According to r2SCAN meta-GGA, Ca2ScPt7Si3 (calcium scandium platinum silicide) [I-4m2] has a field gradient Vzz (Ca) of 0.74 ×10²¹ V/m², a field gradient's asymmetry (Ca) of 0.84, a quadrupole coupling size (Ca) of 0.725 MHz, a highest NQR line (Ca) of 0.144 MHz and a field gradient Vzz (Sc) of -0.03 ×10²¹ V/m².

At the r2SCAN+U level, V2(SO4)3 [C2/c] shows a field gradient Vzz (V) of -8.75 ×10²¹ V/m², a field gradient's asymmetry (V) of 0.51, a quadrupole coupling size (V) of 11.0 MHz and a highest NQR line (V) of 2.29 MHz.

At the r2SCAN meta-GGA level, BaSn(AsO4)2 [C2/m] shows an elastic constant (C44) of 38.9 GPa, an elastic constant (C55) of 35.1 GPa, an elastic constant (C66) of 33.3 GPa, an elastic constant (C15) of -15.7 GPa, an elastic constant (C25) of -14.8 GPa and an elastic constant (C35) of -17.0 GPa.

According to r2SCAN meta-GGA, La2Rh4ZnGe3 (lanthanum rhodium zinc germanide) [P-4m2] has a permittivity at 633 nm (ε1) of 0.31 and a permittivity at 633 nm (ε2) of 17.